Task: estimate the r²SCAN on r²SCAN+rVV10 geometries result for a Pca2_1 Hf0.5Zr0.5O2 (110) slab in vacuum (8 cation layers) (polar axis c, Hf and Zr in alternate planes, with 3 × (O added as a peroxide) on each face per 37 Å² cell) (remark: not checked against measurements).
Answer: specific surface energy (mean of both faces, relative to the crystal and free O2 at 0 K) 2.38 J/m2, total energy referenced to the bulk monoclinic (P21/c) crystal and isolated O2 molecules at T = 0 K 738.6 meV per cation, energy of the uncleaved crystal above the bulk monoclinic phase (space group P21/c) 55.3 meV per cation, reaction energy per O added to the bare film as a peroxide from O2 (negative if favourable) 0.503 eV and absolute difference in E_vac between the top and bottom surfaces 0.41 eV

Q: What does one-shot HSE06 on r²SCAN+rVV10 orbitals and geometries give for a Pca2_1 HfO2 (111) slab in vacuum (8 cation layers) (polar axis c, with 4 H2O taken up on each face and 1 × (H⁺ taken off on the positive face and H⁺ added on the negative face) per 45 Å² cell) (remark: not checked against measurements)?
A: The specific surface energy (mean of both faces, relative to the crystal and free H2O at 0 K) is -0.20 J/m2, the total energy referenced to the bulk monoclinic (P21/c) crystal and isolated H2O molecules at T = 0 K is 37.1 meV per cation, the energy of the uncleaved crystal above the bulk monoclinic phase (space group P21/c) is 71.9 meV per cation and the H2O adsorption energy per cell relative to the bare film (negative = favorable) is -9.264 eV.